| crystal | symmetry | functional | result |
|---|---|---|---|
| Ta2V4C3P3 | #15 | r²SCAN | nearest neighbours (V–C) 2.07 Å; nearest neighbours (Ta–C) 2.14 Å; nearest neighbours (V–P) 2.44 Å |
| ZrNiBN | #129 | r²SCAN | nearest neighbours (B–N) 1.49 Å; nearest neighbours (Ni–B) 2.07 Å; nearest neighbours (Zr–N) 2.22 Å |
| HfZr2Ni3Al3 | #38 | r²SCAN | nearest neighbours (Ni–Al) 2.42 Å; nearest neighbours (Hf–Ni) 2.69 Å; nearest neighbours (Zr–Ni) 2.71 Å |
| CsBaInF6 | #74 | r²SCAN | nearest neighbours (In–F) 2.05 Å; nearest neighbours (Ba–F) 2.52 Å; nearest neighbours (Cs–F) 3.03 Å |
| Ac2WN4 | #12 | r²SCAN | nearest neighbours (W–N) 1.85 Å; nearest neighbours (Ac–N) 2.53 Å |
| Pt5GaSi | #123 | r²SCAN | nearest neighbours (Pt–Si) 2.45 Å; nearest neighbours (Pt–Ga) 2.76 Å |
| YMoN2 | #62 | r²SCAN | nearest neighbours (Mo–N) 2.11 Å; nearest neighbours (Y–N) 2.34 Å |
| CsZnNpTe3 | Cmcm | r2SCAN+rVV10 | nearest neighbours (Zn–Te) 2.64 Å; nearest neighbours (Np–Te) 3.13 Å; nearest neighbours (Cs–Te) 3.81 Å |
| YPdPt2Si2 | P-3m1 | r²SCAN | nearest neighbours (Pt–Si) 2.41 Å; nearest neighbours (Pd–Si) 2.71 Å; nearest neighbours (Y–Pt) 3.10 Å |
| K2TlBiCl6 | #146 | r2SCAN+rVV10 | nearest neighbours (Bi–Cl) 2.71 Å; nearest neighbours (K–Cl) 3.08 Å; nearest neighbours (Tl–Cl) 3.08 Å |
| MgSn | C2/m | r²SCAN | nearest neighbours (Mg–Sn) 3.01 Å |
| GeP2S6 | #146 | r2SCAN+rVV10 | nearest neighbours (P–S) 2.03 Å; nearest neighbours (Ge–S) 2.45 Å |